Calculated properties

Calculations on orthorhombic Cs2KAlAs2 in Immm, No. 71 with r2SCAN+rVV10 yield a calculated band gap of 0.69 eV.
With DFT-r2SCAN, we obtain for Mn2Ni4AlSb in P4/mmm a calculated band gap of 0.00 eV.